SnNi$_2$Zr$_2$(100) slab (P4$_2$/mnm, #136), 7.0 Å thick | SOGGA | work function 3.69 eV
Zn$_4$SeTe$_3$ (Pmm2, #25), neutral missing Te atom (v$_{Te}$) (site 2 of 2), 32-site supercell | HSE06 | mean outward shift of the defect site's first shell of neighbours -0.099 Å | largest shift of a host atom 0.870 Å
VNb$_2$HfO$_8$ (Cmmm, #65), N substituting for O (N$_{O}$) (next to 1 Hf and 2 Nb), 1 in every 16 substituted | HSE06 | net spin moment of the cell 5 μB | largest spin moment on one atom 1.929 μB
Cd3SSeTe (P63mc), (10-10) surface, 7.5 Å film | mBEEF | theoretical band gap 1.43 eV